OH-covered wurtzite CoO(0001) (5.7 bridging OH/nm²) as a model for the native oxide on Co, reaction [C4H10O3P]* + Ru(tmm)(CO)3 → [C4H10O3P]Ru(tmm)(CO)2* + CO (Ru(tmm)(CO)3 = tricarbonyl(trimethylenemethane)ruthenium) at a full inhibitor layer of butylphosphonic acid (bound by BuPO3H2 → PC4H10O3* + H*; 2.8 per nm²), 1.40 nm² cell | r2SCAN+rVV10 (remark: an unconfirmed saddle) | reacting Ru-O distance at the transition state: 2.84 angstrom | reacting Ru-C distance at the transition state: 2.85 angstrom
bare TiN(100) surface, reaction [C3H5O]* + Ru(tmm)(CO)3 → [C3H5O]Ru(tmm)(CO)2* + CO (Ru(tmm)(CO)3 = tricarbonyl(trimethylenemethane)ruthenium) at a full inhibitor layer of acetone (bound by acetone → C3H5O* + ½ H2; 3.4 per nm²), less one molecule per cell,, 1.78 nm² cell | r2SCAN+rVV10 | reacting Ru-O distance at the transition state: 3.09 angstrom | reacting Ru-C distance at the transition state: 2.70 angstrom
OH-terminated amorphous SiO2 (4.1 OH nm⁻²), reaction [C8H18O3P]* + Ru(tmm)(CO)3 → [C8H18O3P]Ru(tmm)(CO)2* + CO (Ru(tmm)(CO)3 = tricarbonyl(trimethylenemethane)ruthenium) at a full inhibitor layer of octylphosphonic acid (bound by OctPO3H2 + OH* → PC8H18O3* + H2O; 4.1 per nm²), less one molecule per cell,, 1.45 nm² cell | r2SCAN+rVV10 (remark: an unconfirmed saddle; one patch of a glass that a learned potential made; the reference layer relaxed to a lower form; the slab has a lower form) | reacting Ru-O distance at the transition state: 2.87 angstrom | reacting Ru-C distance at the transition state: 2.92 angstrom
Ru (0001), bare, reaction Ru(acac)3 → Ru(acac)2* + acac* (Ru(acac)3 = tris(acetylacetonato)ruthenium) at a full inhibitor layer of aniline (bound by aniline → C6H6N* + ½ H2; 1.9 per nm²), less one molecule per cell,, 1.57 nm² cell | r2SCAN+rVV10 | rTS(Ru–O), shortest of 3 reacting contacts: 2.12 angstrom | longest reacting Ru–O distance at the TS (of 3): 2.91 angstrom | transition-state Ru–Ru distance between the reacting atoms: 2.55 angstrom